{"formula": "volume diffusion of nitrogen in iridium", "xc": "PBEsol", "remark": "the same calculation in r2SCAN missed its lab check", "hopping barrier of interstitial N [eV]": 2.10}